DFT results

According to PET-MAD-S 1.6 (machine-learned potential), Sr2LaF8 [#71] has a bulk modulus of 82 GPa.

According to r²SCAN, InBiTe2 [#8] has a bulk modulus of 20 GPa.